Calculated properties

Compound, Symmetry, System, Method, Remark, Result
a-InGaZnO (In:Ga:Zn = 2:1:3), -, "O atom (bonded to 2 In and 1 Ga; to 2 In, 1 Ga and 1 Zn without the defect; 3.03 Å from the defect) at interstitial H (charge -1; as H on metal; nearest metals Zn at 1.6 Å, Zn at 1.7 Å, Ga at 2.5 Å, Zn at 2.5 Å and Ga at 3.0 Å)", HSE06 on r2SCAN geometries, "such values missed their lab check; a learned potential made the glass; usually not the lowest form at this charge; the sign means little, as η is near 1", NQCC C_Q for ¹⁷O 4.37 MHz
Sc(cyclo[CCHCHCHCH])CpCl adsorbed on Sc/Si-terminated ScSi(010) (axes c < a < b), -, -, optB88-vdW//rev-vdW-DF2, the same calculation in rev-vdW-DF2 missed its lab check, "E_f (vs. Sc(s), CH4(g), HCl(g), H2(g)) 4.72 eV"
"indium gallium oxide (amorphous, 1 In per 5 Ga)", -, "Ga atom (bonded to 4 O; 2.67 Å from the defect) at interstitial H (charge -1; as H on metal; nearest metals Ga at 1.5 Å, Ga at 2.6 Å, Ga at 2.7 Å, In at 2.8 Å and Ga at 3.1 Å)", HSE06 on r2SCAN geometries, such values missed their lab check; a learned potential made the glass; usually not the lowest form at this charge; includes a lasting rearrangement of the glass, C_Q (e²qQ/h) of ⁷¹Ga 20.2 MHz
a-InGaZnO (In:Ga:Zn = 1:4:1), -, "O atom (of a hydroxyl; neighbours Ga at 2.08 Å (which has 5 O), Ga at 2.12 Å (5 O), In at 2.28 Å (3 O); H at 0.974 Å; 0.97 Å from the defect) at interstitial H (charge -1; as a hydroxyl; nearest metals Ga at 2.4 Å, Ga at 2.5 Å, In at 2.5 Å, Ga at 3.3 Å and Ga at 3.5 Å)", HSE06 on r2SCAN geometries, "such values missed their lab check; a learned potential made the glass; the structure isn't a minimum in HSE06; metals trap two of the electrons, and in HSE06 such forms are almost never as stable as charge +1; includes a lasting rearrangement of the glass", NQCC C_Q for ¹⁷O -6.46 MHz; asymmetry parameter of the nuclear quadrupole interaction 0.15
InN (P63mc) with Ge on 1.39% of the In sites (4.5×10²⁰ cm⁻³), -, "periodic array of neutral dopants, at the undoped r2SCAN lattice, no spin-orbit coupling", LAK on r2SCAN geometries, not checked against measurements, Fermi level position above the conduction band edge of the undoped host in the rigid-band approximation (RBA) at the same electron count 1.178 eV; N(EF) of the undoped host with rigid bands filled to the same electron concentration 1e+21 per eV per cm³
O vacancy near the interface of SiO2 on Si3N4 (model 2), -, "2.2 Å from interface 1 in a-SiO2, coordinated by 2 Si", r²SCAN, one site in one model; one charge is only metastable; the same calculation in HSE06 missed its lab check, Fermi level above the amorphous Si3N4 VBM at which charge states +2 and +1 have equal formation energy -0.32 eV; Fermi level above the amorphous Si3N4 VBM at which charge states +2 and 0 have equal formation energy -0.48 eV; Fermi level above the amorphous Si3N4 VBM at which charge states +1 and 0 have equal formation energy -0.64 eV
monoclinic O2Zr, "P21/c, monoclinic", "complex formed by Ca replacing Zr and Cl replacing O (Ca_Zr–Cl_O), 0 charge state, spin-1/2, at the O site with 3 Zr neighbors at an average distance of 2.09 Å, near-C1 symmetry", HSE06, this charge is never the stable one, total spin population on the Ca atoms 0.00 electrons; total spin population on the Cl atoms 0.13 electrons; total spin population on the O atoms 0.89 electrons; total spin population on the Zr atoms -0.02 electrons
reaction Ru(C6H6)(chd)* + O* → Ru(cyclo[CH2CHCHCHCHCH])(C6H6)* + OH* on Ru(10-11), -, "chd: 1,3-cyclohexadiene", rev-vdW-DF2, this method missed its lab check, E_act vs. separately adsorbed reactants 2.22 eV
SiH3(NiPr2) adsorbed on the clean m-HfO2(001) surface, -, "not dissociated, surface concentration 0.95E14 cm-2", r2SCAN+rVV10, "the surface is metastable, as it has a lower form; at best metastable, as a reacted form is lower in r2SCAN+rVV10; a bond of the surface opens", surface distortion energy 1.32 eV; adsorbate distortion energy 2.28 eV; interaction energy of the strained adsorbate and surface in the distortion/interaction analysis -5.89 eV; non-local van der Waals contribution to the adsorption energy -0.55 eV
exchange reaction IrHF5(g) + BH3(g) → IrH2F4(g) + BH2F(g), -, -, r2SCAN-D4 on a saddle from the learned potential OrbMol-v2, not checked against measurements; DFT didn't confirm this saddle; strong spin-orbit coupling is left out, electronic energy of the doublet transition state relative to the separated reactants 50.5 kJ mol⁻¹
pre-reaction complex for the gas-phase abstraction reaction AlH(CH3)2 + F → AlH(CH2)(CH3) + HF, -, spin doublet, ωB97X-D3(BJ), -, scissile C–H bond distance 1.09 Å; Mayer bond order for the carbon–hydrogen bond that undergoes cleavage in the reaction 0.95; F-H internuclear distance for the bond formed in going from reactants to products 3.00 Å; Mayer bond order of the F–H bond formed in the reaction 0.00
SnSSe (Se-Sn-S from the bottom) on PtSe2 bilayer as its top layer slides from the AbC AbC into the AbC BcA stacking, -, "site order bottom to top, uppercase = anion, coherently strained layers", r2SCAN+rVV10, not checked against measurements, "a 3.711 Å; biaxial strain ε applied to the PtSe2 layer 0.63 %; in-plane strain of the SnSSe layer (Se-Sn-S from the bottom), biaxial -0.69 %; magnitude of the electrostatic potential difference between the vacua on either side of a lone SnSSe layer on this lattice 0.303 V; change in the vacuum-to-vacuum electric potential difference, top minus bottom -95.6 mV; half the magnitude of the change in 2D out-of-plane polarization on switching 0.423 pC/m"
a-InGaZnO (In:Ga:Zn = 3:2:1), -, "In atom (bonded to 5 O; 3.77 Å from the defect) at an O vacancy (charge +2; the missing O was bonded to 1 In, 1 Ga and 2 Zn; nearest metals Ga at 2.3 Å, Zn at 2.3 Å, Zn at 2.5 Å, In at 2.6 Å and Zn at 3.1 Å)", r²SCAN, "such values missed their lab check, which had only other elements; a learned potential made the glass; the sign means little, as η is near 1", quadrupole coupling constant C_Q of ¹¹⁵In -295 MHz; asymmetry parameter of the nuclear quadrupole interaction 1
"second transition state in the aqueous oxidation of the Ge-Ge bond of Ge(OH)2-Ge on an edge of a ten-atom cage cut from germanium and capped with H, as on a (100) face (a cluster model of germanium) by HO2⁻", -, "3 further explicit waters, etchant at 1 mol/L, multistep oxidation; at this point: Ge-O forms, Ge-Ge breaks, O-O breaks and H transfer", ωB97M-V/SMD//B3LYP-D4, -, Wiberg bond index (WBI) for the Ge-Ge bond to the departing group 0.62; intrinsic atomic orbital partial charge on the central germanium atom 1.10 e; leaving-germanium IAO charge 0.02 e
a-HfO2 on a-InGaZnO4, -, O atom (bonded to 3 Hf at 2.06 to 2.56 Å and 1 Zn at 2.13 Å; 2.2 Å from the defect's centre; 1.6 Å into the amorphous HfO2 from the interface) at an O vacancy (charge +2; 3.3 Å into the amorphous HfO2 from the interface) in a stack, HSE06 ΔSCF, atoms' shifts narrowly missed their lab check; one small model of the interface, change in the same atom's O 1s binding energy on introducing the defect 0.57 eV
cubic diamond (C), -, "Pd on a lattice site (Pd_C), charge +1, spin 1/2, about C3v symmetry, nucleus: C with 4 C at 1.49 to 1.56 Å and 1 Pd at 2.51 Å, 1.49 Å from the atom with the most spin, mean of 3 alike", PBEsol on HSE06 geometries, -, A_iso(¹³C) -13.3 MHz; dipolar ¹³C hyperfine coupling constant T (A∥ = a_iso + 2T) 1.08 MHz; N↑ − N↓ in the atom's Voronoi cell 0.007 electrons